Calculations on a Ga atom (neighbours O at 1.80, 1.83 and 1.89 Å; H at 1.57 Å; nearest metal Zn at 2.72 Å; 1.57 Å from the defect) at an O vacancy holding two H (charge 0; as two H on metals; the missing O was bonded to 2 In and 1 Ga; nearest metals Ga at 1.9 Å, In at 2.3 Å, In at 2.3 Å, In at 3.5 Å and Zn at 4.0 Å) in low-density amorphous structure of InGaZnO4 at 4.75 grams per cubic centimetre with HSE06 ΔSCF on r2SCAN geometries (remark: not checked against measurements; a learned potential made the glass) yield a Ga 2p core-level binding energy shift relative to the Ga average in the defect-free film of -0.19 eV.
With scalar-relativistic Hartree-Fock, we obtain for an isolated pair of neutral He and Mg atoms (lowest electronic state found, relative to the separate atoms) (remark: not checked against measurements) a two-body interaction energy at 1.2 Å separation of 5.191 eV, a two-body interaction energy at 1.3 Å separation of 3.732 eV, a two-body interaction energy at 1.4 Å separation of 2.789 eV, a two-body interaction energy at 1.5 Å separation of 2.162 eV, a two-body interaction energy at 1.6 Å separation of 1.727 eV and a two-body interaction energy at 1.8 Å separation of 1.170 eV.